Formula, Space group, System, Functional, Remark, Result, experimental value
WTaSSe3, P3m1, biaxially strained by +1.5% in the (0001) plane, r2SCAN+rVV10, -, density of electronic states g(E) within roughly 0.2 eV on either side of the Fermi level 0.406 states/eV per atom; energy relative to the unstrained structure 6.911 meV/atom; mean in-plane stress (negative in compression) 3.529 GPa, -
WAsBi, Pmn2_1, using the WSbBi cell parameters, PBEsol, "doubtful: the cells may differ in a second way, such as a distortion that only some of them made, so their differences needn't come from the stated change", density of electronic states g(E) within roughly 0.2 eV on either side of the Fermi level 0.471 states/eV per atom, -
Ni3PdSi4, Pm, -, PBE, -, density of electronic states g(E) within roughly 0.2 eV on either side of the Fermi level 0.288 states/eV per atom, -
Sn2NaAs2, R-3m, biaxially strained by +1.5% in the (0001) plane, r2SCAN, -, density of electronic states g(E) within roughly 0.2 eV on either side of the Fermi level 0.323 states/eV per atom; energy relative to the unstrained structure 4.118 meV/atom; mean in-plane stress (negative in compression) 1.628 GPa, -
In3BP2As2, R3m, -, r2SCAN, -, density of electronic states g(E) within roughly 0.2 eV on either side of the Fermi level 0.025 states/eV per atom; shear modulus (VRH average) 30.97 GPa; Young's modulus E in the Hill approximation 80.95 GPa; c11 102.9 GPa; c12 52.28 GPa; c13 41.38 GPa, -
Al4Cu2NiPt, Pmmm, biaxially strained by +2% in the (001) plane, PBE, -, density of electronic states g(E) within roughly 0.2 eV on either side of the Fermi level 0.242 states/eV per atom; energy relative to the unstrained structure 3.632 meV/atom; mean in-plane stress (negative in compression) 2.399 GPa, -
Zr2HfSe6, P-3m1, -, WC, doubtful, density of electronic states g(E) within roughly 0.2 eV on either side of the Fermi level 0.276 states/eV per atom, -
α-Al, -, -, PBEsol, -, density of electronic states g(E) within roughly 0.2 eV on either side of the Fermi level 0.402 states/eV per atom; shear modulus (VRH average) 33.82 GPa; Young's modulus E in the Hill approximation 89.34 GPa; c11 121.0 GPa; c12 64.01 GPa; c44 37.91 GPa, "shear modulus = 26.2 GPa (fcc, 99.996 mass% purity), Young's modulus = 70 GPa (bulk), C11 = 106.8 GPa (single crystal, 298 K, adiabatic), C12 = 63 GPa (fcc), C44 = 28.2 GPa (fcc, single crystal)"
YAuH4, Cmmm, -, rev-vdW-DF2, -, density of electronic states g(E) within roughly 0.2 eV on either side of the Fermi level 0.082 states/eV per atom, -
MoZr2HfC2N2, Cm, -, PBEsol, -, density of electronic states g(E) within roughly 0.2 eV on either side of the Fermi level 0.509 states/eV per atom, -
PtIrTa5Nb, Pmm2, biaxially strained by +2% in the (100) plane, PBE, -, density of electronic states g(E) within roughly 0.2 eV on either side of the Fermi level 0.748 states/eV per atom; energy relative to the unstrained structure 20.37 meV/atom; mean in-plane stress (negative in compression) 9.224 GPa, -
body-centered cubic Li, -, -, TPSS, -, density of electronic states g(E) within roughly 0.2 eV on either side of the Fermi level 0.472 states/eV per atom; average electron speed at the Fermi level 8.568 10⁵ m/s, -
rutile RuO2, -, -, LDA, -, density of electronic states g(E) within roughly 0.2 eV on either side of the Fermi level 0.574 states/eV per atom, -
NbTiSr2O6, P4/mmm, [001] axis strained uniaxially by -1.6%, PBEsol, -, density of electronic states g(E) within roughly 0.2 eV on either side of the Fermi level 0.193 states/eV per atom; energy relative to the unstrained structure 3.445 meV/atom; uniaxial stress σ (positive in tension) -5.638 GPa, -
HfVRuN3, P3m1, at 4.5 GPa, PBE, doubtful: the cell's symmetry or starting geometry may have kept it from a lower structure, density of electronic states g(E) within roughly 0.2 eV on either side of the Fermi level 0.514 states/eV per atom, -
ScLaSi, I4/mmm, using the LaScGe cell parameters, PBE, -, density of electronic states g(E) within roughly 0.2 eV on either side of the Fermi level 1.313 states/eV per atom, -
Bi2Te, P4/nmm, -, rev-vdW-DF2, -, density of electronic states g(E) within roughly 0.2 eV on either side of the Fermi level 0.627 states/eV per atom, -
SnNbS4, P-3m1, -, r2SCAN+rVV10, -, density of electronic states g(E) within roughly 0.2 eV on either side of the Fermi level 0.369 states/eV per atom, -
Sn2Si3, Imm2, biaxially strained by -0.5% in the (100) plane, LDA, -, density of electronic states g(E) within roughly 0.2 eV on either side of the Fermi level 0.042 states/eV per atom; energy relative to the unstrained structure 0.494 meV/atom; mean in-plane stress (negative in compression) -0.729 GPa, -
fcc Ag, -, -, PBEsol, -, density of electronic states g(E) within roughly 0.2 eV on either side of the Fermi level 0.263 states/eV per atom; average electron speed at the Fermi level 14.20 10⁵ m/s, -
InGa2N3, P-3m1, using the Sc2InN3 cell parameters, PBEsol, doubtful, density of electronic states g(E) within roughly 0.2 eV on either side of the Fermi level 0.061 states/eV per atom, -
PbGe7, Pmm2, -, PBEsol, -, density of electronic states g(E) within roughly 0.2 eV on either side of the Fermi level 0.079 states/eV per atom; shear modulus (VRH average) 35.89 GPa; Young's modulus E in the Hill approximation 89.36 GPa; Poisson's ratio νH in the Hill approximation 0.245; longitudinal wave velocity of the polycrystalline aggregate 4.215 km s⁻¹; aggregate shear-wave velocity VS 2.450 km s⁻¹, -
Li3Sb, P4/mmm, -, PBEsol, -, density of electronic states g(E) within roughly 0.2 eV on either side of the Fermi level 0.457 states/eV per atom; average electron speed at the Fermi level 5.546 10⁵ m/s, -
PtVS4, P2/m, under 6 GPa, SCAN, -, density of electronic states g(E) within roughly 0.2 eV on either side of the Fermi level 0.432 states/eV per atom; near-EF spin polarization 57.85 %; maximum local spin moment 1.342 Bohr magnetons, -